Simulation summary

compound, theory, result
"Sb substituting for Si in plane 3 (site 3, 4 Si neighbors) at the a-Ti₀.₅₀Si₀.₅₀/Si interface, sample 1", "r2SCAN (VASP, relaxed)", segregation energy E_seg from the bulk -0.507 eV; electron barrier height shift -0.226 eV; excess volume introduced by the dopant 8.84 Å^3
"Se-doped a-Ti₀.₅₀Si₀.₅₀/Si contact (sample 6, dopant on Si site 4 in the film, coordination 6 Ti + 1 Si)", "PET-MAD (a learned potential, unrelaxed)", segregation energy E_seg from the bulk -2.33 eV